First-principles data

| Crystal | Space group | Case | Functional | Remark | Result |
|---|---|---|---|---|---|
| InP | - | I_P center, chemical potentials referenced to the elemental phases | rev-vdW-DF2 with HSE06 band edges | not converged with the cell's size; not checked against measurements | formation energy for EF in the middle of the band gap 0.87 eV; favoured charge state with the Fermi energy at the middle of the band gap 2 e |
| HfN | Fm-3m | H randomly substituted for N, N-site fraction 12%, overall site fraction 5.8/100 | GGA-PBEsol | - | Fermi-level DOS per atom 0.30 states/(eV atom) |
| decomposition of surface-bound CH2NH2 to surface-bound CH2 and NH2 on silicon-terminated tetragonal MoSi2(112) | - | - | RPBE//rev-vdW-DF2 | not checked against measurements | reaction energy at infinite separation of the adsorbed species -0.76 eV |
| gaseous GeF2Cl | - | name: chlorodifluorogermyl radical | ωB97X-D3(BJ) | - | ZPE correction 0.153 eV |
| O vacancy near the HfO2/SiO2/Si0.75Ge0.25(001) interface (Si0.75Ge0.25 strained to Si) | - | 0.7 Å into the amorphous SiO2 from interface 1, the upper (001) face of Si0.75Ge0.25 against SiO2, total charge +1, reaction: among the atoms of Si-H-Si, a step that breaks Si-H and forms Si-Si and O-H | HISS | one path at one site in one model; a more direct path may be much lower; not checked against measurements | barrier for the forward reaction 2.51 eV |
| BO on the Al-terminated (110) surface of Al3Ta | - | - | rev-vdW-DF2 | - | smallest bond length between B of the adsorbate and Ta of the surface 2.17 Å; smallest bond length between B of the adsorbate and Al of the surface 2.18 Å; smallest bond length between O of the adsorbate and Al of the surface 1.92 Å; internal B-O bond length of the adsorbate 1.31 Å |
| wurtzite ZnO | P63mc | vacancy of O next to a vacancy of Zn, charge +1, spin 1/2, about C1 symmetry, nucleus: Zn with 4 O at 1.93 to 1.99 Å, 1.99 Å from the atom with the most spin | HSE | - | quadrupole coupling constant of ⁶⁷Zn 15.3 MHz; η 0.51; spin density integrated over the atom's Voronoi cell 0.006 electrons; s-orbital spin population in the atom's PAW sphere -0.005 electrons; p contribution to the site's PAW-sphere spin magnetisation -0.006 electrons; Nd↑ − Nd↓ in the atom's PAW sphere 0.017 electrons |
| a-InGaZnO (In:Ga:Zn = 1:2:1) | - | Zn atom (neighbours O at 1.89, 1.92, 1.99 and 2.15 Å; nearest metal In at 2.92 Å; 4.43 Å from the defect) at interstitial H (charge 0; as H on metal; nearest metals Zn at 1.7 Å, Ga at 2.5 Å, Ga at 2.8 Å, Ga at 2.9 Å and In at 2.9 Å) | LAK on r2SCAN geometries | a learned potential made the glass; this form is never the stable one in HSE06 | s-orbital spin population in the atom's PAW sphere -0.001 electrons; p spin population ρp inside the atom's PAW sphere 0.001 electrons; d component of the site-projected spin magnetisation (PAW sphere) 0.006 electrons |